First-principles data

Sc3ZnAl2 (#123), (110) biaxial strain, ε = -1.5% by r2SCAN meta-GGA → a-axis length 3.298 Å, length of lattice vector c 10.22 Å, theoretical density 3.798 g/cc, average nearest-neighbor distance ⟨dNN⟩ 2.856 Å, distance from zinc to the closest atom in its first coordination shell 2.823 Å, longest Zn–X distance (X = first-shell neighbor) 2.864 Å
Ca2LaSc (#99) by rMS-RPBEl → theoretical energy gap 0.00 eV
Cs4AuI2Cl (#10) by DFT (PBEsol) → theoretical minimum vertical band gap 3.348 eV
NbTi5C6 (#164) by DFT (PBEsol) → bulk modulus 276 GPa
BaZrSi2O7 (#5) by r2SCAN meta-GGA (remark: doubtful) → orientationally averaged effective hole mass (harmonic average) 2.069 mₑ
Mg2GeSiP4 (#82) by PET-OMat-S (machine-learned potential) (remark: without LO-TO splitting) → top zone-centre optical mode 450 cm^-1
Si2SnGe (Cc), -2% uniaxial strain along [001] by HSE06 hybrid DFT → volume 23.7 A^3/atom
inverse Heusler Mn2FeAl (#216) by rev-vdW-DF2+SOC (remark: doubtful) → density of states within about 0.2 eV of the Fermi energy 1.216 states/eV per atom, largest single-site spin moment (m_max) 2.220 μ_B, highest atom-resolved orbital moment mL in absolute value 0.034 μ_B
SnGeSi4 (#156) by PET-OMAD-S (machine-learned potential) → polycrystalline shear modulus in the Voigt-Reuss-Hill approximation 35.93 GPa, VRH Young's modulus 92.40 GPa, C11 125.5 GPa, C12 46.97 GPa, C13 41.20 GPa, C33 137.8 GPa
LaPtAsF (#129) by PET-MAD-S 1.6 (machine-learned potential) (remark: doubtful: it relaxed to a cell whose proportions differ from the given one's by over 8%; without LO-TO splitting) → top zone-centre optical mode 252 cm^-1
Zn2SSe (P3m1), -0.5% biaxial strain in the (0001) plane by DD-RSH-CAM → theoretical energy gap 3.14 eV
Mg3AuGa3Ge2 (#189) by DFT-LDA → volume 17.8 A^3/atom
Mo2Ru (#123) by r²SCAN+SOC → density of states within about 0.2 eV of the Fermi energy 1.260 states/eV per atom
ZrAg5 (#123) by SCAN (remark: doubtful: it includes the strain energy of another functional's geometry) → E_f -0.02 eV atom⁻¹
rock-salt ScS (#225), +3.6% [110] uniaxial strain by r2SCAN meta-GGA → theoretical density 3.569 g/cc, average nearest-neighbor distance ⟨dNN⟩ 2.599 Å, distance from sulfur to the closest atom in its first coordination shell 2.599 Å, longest S–X distance (X = first-shell neighbor) 2.628 Å, ⟨ε⊥⟩ -1.038 % [experiment: unstrained ScS (NaCl type, Fm-3m): density = 3.66 g/cm³ (298 K)]
Ga3Al2Bi4Sb (P1) by DFT (PBEsol) → E_f 0.04 eV atom⁻¹
Pt3Cu2 (#164) by LAK (remark: doubtful: it includes the strain energy of another functional's geometry) → E_f -0.15 eV atom⁻¹
ScZrP2 (#141) by DFT-LDA (remark: doubtful: it includes the strain energy of another functional's geometry) → E_f -1.55 eV atom⁻¹
KMgBN2 (I-4m2) by DFT (PBEsol) → effective mass of electrons 0.46 mₑ
ZnCd3Sb4P4 (#1) by MACE-MPA-0 (machine-learned potential) → volume 26.8 A^3/atom
CsScTe2 (#15) by DFT (PBEsol) → shear sound speed (polycrystalline) 1.095 km s⁻¹, Debye temperature from elastic constants 103.7 K
MgZnTe2 (I-42d), +1% biaxial strain in the (110) plane, other dimensions held by HSEsol+SOC → theoretical minimum vertical band gap 2.313 eV, elastic strain energy 1.922 meV per atom, mean in-plane stress (negative in compression) 0.987 GPa
Rb2KInI2Br2 (#10) by PET-OMat-S (machine-learned potential) → polycrystalline shear modulus in the Voigt-Reuss-Hill approximation 5.65 GPa, VRH Young's modulus 14.54 GPa, maximum zone-centre phonon frequency ω_max of the modelled cell 117.2 cm^-1, formation energy referenced to the P2/m phases of Rb2KInBr4 and Rb2KInI4 11.50 meV per atom, Voigt-Reuss-Hill Poisson ratio ν_VRH 0.288, polycrystalline longitudinal elastic wave velocity vl 2.356 km s⁻¹
Zn2SCl2 (#164) by r²SCAN+D3(BJ) (remark: doubtful) → orientationally averaged effective hole mass (harmonic average) 0.611 mₑ
CsRb5C2O6F2 (Pm) by r²SCAN+D3(BJ)-ATM → theoretical energy gap 4.11 eV
Si7C (#115), pressure: 15 GPa by HSE06 hybrid DFT → theoretical energy gap 0.00 eV
Co2NiAl (#123), pressure: 12 GPa by BEEF-vdW → minimum optical phonon frequency ω_min at the Γ point (imaginary modes negative) 201.1 cm^-1
KNaSe6At2 (#146) by DFT-LDA (remark: doubtful) → effective mass of electrons 0.53 mₑ
Ga4Al3PAs6 (R3m), +3% uniaxial strain along [0001] by HSE06 hybrid DFT → theoretical energy gap 1.58 eV
Hf2ZrTiO8 (Cmm2) by LDA+U → theoretical energy gap 2.99 eV
BaPdSiGe2 (#107), (100) biaxial strain, ε = +2% by MACE-MPA-0 (machine-learned potential) → elastic strain energy 6.031 meV per atom, mean in-plane stress (negative in compression) 2.155 GPa
Pt3Cu (#194) by HSE06 hybrid DFT → E_f -0.10 eV atom⁻¹